Simulation summary

TiGe2O6 (C2/c), at 300 K
functional: r²SCAN
lattice thermal conductivity: 3.4 W/(m K)
isotopically pure lattice thermal conductivity: 3.4 W/(m K)
lattice thermal conductivity in 100 nm grains: 2.9 W/(m K)
lattice thermal diffusivity: 1.5 mm²/s
isochoric heat capacity: 2.28 MJ/(m³ K)
heat capacity weighted anharmonic linewidth percent of frequency: 2.8

rhombohedral HgGa4As4S (R3m, rhombohedral), temperature: 300 K
functional: r²SCAN
lattice thermal conductivity (a): 8.2 W/(m K)
lattice thermal conductivity (b): 8.2 W/(m K)
lattice thermal conductivity (c): 1.9 W/(m K)